Ga(C6H15N)Br3 in the solid state (where C6H15N has the SMILES string CCN(CC)CC), molecular crystal, space group Pna21, 4 formula units per primitive cell, hypothetical packing copied from the Al analogue, an ordered model of a disordered crystal; rev-vdW-DF2 (remark: this method missed its lab check on differences between like compounds; this functional's sublimation energies depend on the pseudopotentials); static sublimation energy (no vibrations) 117.6 kJ/mol; sublimation enthalpy at 298 K (estimated as the static energy minus 2RT) 112.7 kJ/mol; energy to separate the crystal into unrelaxed molecules 121.3 kJ/mol; energy change of a free molecule on relaxing from its shape in the crystal -3.7 kJ/mol
bare a-InGaZnO4 surface, Al atom (bonded to 3 C, and to O of the surface) of intact adsorbed AlEt3, coverage = 0.86/nm2; PBEsol ΔSCF on r2SCAN+rVV10 geometries (remark: not checked against measurements; one small patch, and a learned potential made the glass; at best metastable, as a reacted form is lower); core-level Al 2p3/2 binding-energy shift (relative to Al bonded to 3 C in gaseous AlEt3) -0.34 eV
83° (-7 -3 2)/(1 -3 2) asymmetric grain boundary in θ-CuAl2; r2SCAN; excess volume per area 0.09 Å; shortest Al-Al distance 2.60 Å; shortest Al-Cu distance 2.38 Å; shortest Cu-Cu distance 2.38 Å
hydroxyl-covered (0001) face of alpha-Al2O3 bearing 15.3 bridged OH groups per square nanometre, Al atom (in CH4AlO; bonded to O and C, and to 2 O of the surface) of the adsorbed product of the step O-AlMe2* + H2O → O-AlMe(OH)* + CH4 (earlier: AlMe3 monomer binds at O-H and loses Me as CH4), coverage = 0.73/nm2; PBEsol ΔSCF on r2SCAN+rVV10 geometries (remark: its lab check passed, but had no case like this; its calibration, in a metal, may not carry over; the product may have lower forms); core-level Al 2p3/2 binding energy (from the vacuum level of the adsorbate-free surface, calibrated to one measured line) 77.18 eV